Task: estimate the r²SCAN result for C interstitial at the asymmetric 70° (10 -6 -4 1)/(8 -6 -2 -9) grain boundary in hcp Ru (site ranked 49 of 94 from the most stable by a learned potential, 0.99 solute atoms per nm²) (remark: not checked against measurements).
Answer: segregation energy vs. lowest-energy bulk site in Ru (E_seg < 0: bound) -0.43 eV

Task: estimate the transition-state theory with Eckart tunneling on PBE0-D3(BJ)//ωB97X-D3(BJ) result for the protonolysis reaction TiBr4 + HN(CH3)2 → Ti(N(CH3)2)Br3 + HBr in the gas phase (remark: the same calculation in ωB97M-V missed its lab check on rates).
Answer: log₁₀ of the rate coefficient in cm³ molecule⁻¹ s⁻¹ at 100 °C in the high-pressure limit -18.2, log₁₀ of the rate coefficient in cm³ molecule⁻¹ s⁻¹ at 200 °C in the high-pressure limit -17.3, log₁₀ of the rate coefficient in cm³ molecule⁻¹ s⁻¹ at 300 °C in the high-pressure limit -16.7 and log₁₀ of the rate coefficient in cm³ molecule⁻¹ s⁻¹ at 400 °C in the high-pressure limit -16.3

Q: What does HSE06 on r²SCAN geometries give for an O atom (bonded to 4 In; 2.50 Å from the defect) at an O vacancy (charge +2; the missing O was bonded to 2 In and 2 Zn; nearest metals In at 2.4 Å, Zn at 2.5 Å, Zn at 2.5 Å, In at 2.7 Å and Zn at 3.0 Å) in a-In–Ga–Zn–O with cation ratio In:Ga:Zn = 5:1:3 (remark: such values missed their lab check; a learned potential made the glass)?
A: The ¹⁷O quadrupole coupling constant (C_Q) is 3.93 MHz.

Task: estimate the transition-state theory on optB88-vdW//r²SCAN+rVV10 result for tricarbonyl(trimethylenemethane)ruthenium adsorbed on a full inhibitor layer of butanethiol (bound by BuSH → C4H9S* + H*; 5.1 per nm²), less one molecule per cell, on clean C54-TiSi2(001) surface (1.57 nm² cell, gas at 10 Pa) (remark: not checked against measurements; the slab has a lower form; with estimated vibrations).
Answer: lg θeq for molecular adsorption at 250 °C, with no reactions considered -7.6

Q: What does r²SCAN give for an O atom (bonded to 1 Ga and 3 Zn; 3.32 Å from the defect) at an O vacancy (charge +2; the missing O was bonded to 2 In and 2 Zn; nearest metals Zn at 1.7 Å, In at 2.6 Å, Ga at 3.0 Å, Zn at 3.1 Å and Zn at 3.2 Å) in amorphous In-Ga-Zn oxide (In:Ga:Zn = 1:1:2) (remark: not checked against measurements; a learned potential made the glass; includes a lasting rearrangement of the glass; without the cell's charged background, about 0.2 eV higher per unit of positive charge; with the core hole its sign may differ)?
A: The initial-state chemical shift of the O 1s binding energy from its mean in the defect-free film is 0.36 eV and the defect-induced initial-state shift in the O 1s binding energy of the same atom is -0.04 eV.

Task: estimate the PBE0-D3(BJ)//ωB97X-D3(BJ) result for gas-phase CuCl(PH3) fragmentation yielding CuCl and PH3 (remark: not checked against measurements).
Answer: BDE at 0 K 1.77 eV

Task: estimate the ωB97X-D3(BJ) result for gaseous NHSiMe3⁻ (singlet, anion of: trimethylsilylaminyl radical).
Answer: energy of zero-point vibrations 3.335 eV

Q: What does r²SCAN+rVV10 give for an F atom (in F4Mo; bonded to Mo; one of 3 alike) of reacted MoF6 (split into F4Mo (on Mo and O) and 2 × F (on Mo)) on Mo(110)-(2×1)-O (θ = 1/2, 3-fold hollow sites) (coverage 0.89 per nm²) (remark: other products may be lower)?
A: The length of the F–Mo bond is 1.85 Å and the vertical position with respect to the top non-H surface atom prior to adsorption is 2.4 Å.

Q: What does RPBE give for a N interstitial defect in nickel silicide (NiSi2) (space group Fm-3m) (remark: not checked against measurements; the real crystal may never be dilute in its defects)?
A: The defect formation energy relative to the lowest-energy N site at the Ni-rich limit where a native defect becomes spontaneous is 0.00 eV, the defect formation energy relative to the lowest-energy N site at the Si-rich limit where a native defect becomes spontaneous is 0.97 eV and the ΔEf relative to the most stable N site (midpoint chemical potentials) is 0.32 eV.

Q: What does transition-state theory on rev-vdW-DF2 with r²SCAN+rVV10's prefactor give for a Cu monomer on bare NiAl(110) (remark: the same calculation in r2SCAN+rVV10 missed its lab check on barriers)?
A: The k_hop per path along the easiest direction (T = 25 °C) is 2e+06 s⁻¹, the k_hop per path along the easiest direction (T = 100 °C) is 3.3e+07 s⁻¹, the k_hop per path along the easiest direction (T = 250 °C) is 8.3e+08 s⁻¹ and the k_hop per path along the easiest direction (T = 400 °C) is 5e+09 s⁻¹.

Q: What does r²SCAN-D4//ωB97X-D3(BJ) give for the reaction O2CH(g) → HCO(g) + O(g) (parent molecule: the neutral radical of the formato ligand) (remark: not checked against measurements)?
A: The BDE at 0 K is 4.59 eV.

Q: What does a collision-limit estimate on CCSD(T)//PBE0-D3(BJ) give for the gas-phase reaction B(NHMe)3 → B(NHMe)2 + NHMe (remark: not checked against measurements)?
A: The common logarithm of an upper bound on the high-pressure-limit rate constant in s⁻¹ at 200 °C is -34.2, the common logarithm of an upper bound on the high-pressure-limit rate constant in s⁻¹ at 300 °C is -24.7 and the common logarithm of an upper bound on the high-pressure-limit rate constant in s⁻¹ at 400 °C is -18.1.